DFT results

DFT (r2SCAN) run on Cl on O's site in amorphous InGaZnO4 (cooled at 3 K/ps), charge -1, as a chloride ion, with two electrons trapped near it, with Cl bonded to Ga at 2.52 Å, Ga at 2.58 Å (remark: a learned potential made the glass) finished: ω_max of the defect (harmonic, host fixed) = 242 cm⁻¹, Bader effective charge of that Cl = -0.70 e